First-principles data

Compound & Space group & Case & Method & Theoretical bandgap energy [eV] \\
\hline
rhombohedral magnesium cyanamide & No. 166 & +1% (0001) biaxial strain & HSE & 5.15 \\
Li2ClBr & P-4m2 & at 2 GPa & DD-r2SCANH & 8.56 \\
Au3Al & R-3m & - & HSE & 0.00 \\
monoclinic RbKTl$_{2}$BrCl$_{3}$ & No. 6 & - & DFT-LDA & 3.24 \\
Sr2ZnCuAs2 & P-6m2 & - & HSE & 0.00 \\
orthorhombic Ba$_{4}$SeS$_{2}$Te & No. 47 & - & SCAN & 2.20 \\
tetragonal Sr$_{4}$CoCuAg$_{2}$N$_{2}$ & No. 139 & - & HSE & 0.00 \\
CdSnF6 & P312 & - & HSE & 6.18 \\
rhombohedral Rb$_{2}$CdSnBr$_{6}$ & No. 146 & - & HSE & 2.27 \\
orthorhombic Al$_{4}$GaP$_{3}$Se$_{3}$ & No. 25 & - & GGA-PBEsol & 0.92 \\
hexagonal Mo$_{2}$BSi & No. 194 & - & HSE & 0.00 \\
KMgAuSe2 & P2/c & - & evGW@r2SCAN & 3.89 \\